Simulation summary

diamond cubic elemental silicon, nearest-neighbor In_Si–Oᵢ pair, overall spin moment 1 μB when the defect charge is 0, 0 μB when it is -1 by HSE06 hybrid DFT (remark: the pair isn't bound at some charges; from an extrapolated curve; such values missed their lab check) => E_rel (q = 0, from the q = -1 geometry) 0.29 eV
α-aluminum(III) oxide (R-3c, #167), nearest-neighbor C_O–Hᵢ pair, overall spin moment 1 μB when the defect charge is 0, 0 μB when it is -1 by HISS (remark: such values missed their lab check) => E_rel (q = 0, from the q = -1 geometry) 1.60 eV, HR factor, q = 0, starting at the q = -1 geometry 20, energy of the effective phonon mode at charge 0, 1D configuration coordinate for the 0/-1 transition 72 meV, E_rel (q = -1, from the q = 0 geometry) 1.77 eV, HR factor, q = -1, starting at the q = 0 geometry 22, energy of the effective phonon mode at charge -1, 1D configuration coordinate for the 0/-1 transition 76 meV
wurtzite gallium mononitride, nearest-neighbor Ca_Ga–P_N pair, spin-polarized, total moment 0 μB at charge state +1 and 1 μB at charge state 0, not the lowest-energy structure but a metastable one at charge state 0 by HISS (remark: a lower electronic state was found; such values missed their lab check) => E_rel (q = +1, from the q = 0 geometry) 2.02 eV, E_rel (q = 0, from the q = +1 geometry) 2.53 eV
monoclinic HfO2 (P21/c), Ba on Hf's site next to a vacancy of O, on the O site with 3 Hf neighbours at a mean 2.08 Å, net spin 0 μB at charge 0 and 1 μB at charge -1 by HSE06 hybrid DFT (remark: from an extrapolated curve; such values missed their lab check) => E_rel (q = -1, from the q = 0 geometry) 1.36 eV, HR factor, q = -1, starting at the q = 0 geometry 47
4H-SiC (P63mc), S on C's site next to interstitial C, on the hexagonal site of C, net spin 0 μB at charge 0 and 1 μB at charge -1 by HSE06 hybrid DFT (remark: it has rearranged away from the named sites; such values missed their lab check) => E_rel (q = 0, from the q = -1 geometry) 0.49 eV, HR factor, q = 0, starting at the q = -1 geometry 8.2, energy of the effective phonon mode at charge 0, 1D configuration coordinate for the 0/-1 transition 54 meV, energy of the effective phonon mode at charge -1, 1D configuration coordinate for the 0/-1 transition 52 meV, emission bandwidth at 0 K for hole capture by a center of charge -1 0.43 eV